DFT results

- Re1 S3 Se1 W1 (P3m1, No. 156): DFT (LDA) (remark: doubtful: it includes the strain energy of another functional's geometry) ΔE<sub>f</sub> -0.7 eV/atom